DFT results

- TiSc3N4 in Cmmm: r2SCAN r2SCAN λ⟨ω²⟩ with spin-orbit correction where applied 760 meV², electron-phonon-coupling-weighted log-average phonon energy 42.4 meV
- SnGaPt in F-43m: Eliashberg theory (on r²SCAN's linear response, with PBEsol's spin-orbit correction) r2SCAN λ⟨ω²⟩ with spin-orbit correction where applied 93 meV², r2SCAN logarithmically averaged phonon energy ħω_log, with the spin-orbit coupling correction if any 10.9 meV
- Sc6SiSe5 in C2/m: r2SCAN r2SCAN λ⟨ω²⟩ with spin-orbit correction where applied 151 meV², r2SCAN logarithmically averaged phonon energy ħω_log, with the spin-orbit coupling correction if any 19.3 meV
- NbTiB4 in P6/mmm: r2SCAN r2SCAN λ⟨ω²⟩ with spin-orbit correction where applied 948 meV², r2SCAN logarithmically averaged phonon energy ħω_log, with the spin-orbit coupling correction if any 43.6 meV, Bc(0 K) 0 mT
- Nb3Ba4O10 in I4/mmm: r2SCAN r2SCAN λ⟨ω²⟩ with spin-orbit correction where applied 454 meV², r2SCAN logarithmically averaged phonon energy ħω_log, with the spin-orbit coupling correction if any 32.9 meV, Bc(0 K) 0 mT
- Pr4As3Se in Cmmm: r2SCAN r2SCAN λ⟨ω²⟩ with spin-orbit correction where applied 64 meV², r2SCAN logarithmically averaged phonon energy ħω_log, with the spin-orbit coupling correction if any 15.9 meV
- SnCaAs in P4/nmm: Eliashberg theory (on r²SCAN's linear response, with PBEsol's spin-orbit correction) r2SCAN λ⟨ω²⟩ with spin-orbit correction where applied 74 meV², r2SCAN logarithmically averaged phonon energy ħω_log, with the spin-orbit coupling correction if any 10.0 meV
- HfTh2B6C3 in P6/mmm: Eliashberg theory (on r²SCAN's linear response, with PBEsol's spin-orbit correction) r2SCAN λ⟨ω²⟩ with spin-orbit correction where applied 993 meV², r2SCAN logarithmically averaged phonon energy ħω_log, with the spin-orbit coupling correction if any 28.0 meV